First-principles data

- rhombohedral La2CoMnO6, Re_Mn, site fraction 1/4: r²SCAN (remark: doubtful) lattice constant a 5.542 Å, lattice constant c 13.34 Å, mean distance from the doped site to its 6 nearest neighbours 1.972 Å, change in volume per atom 1.974 %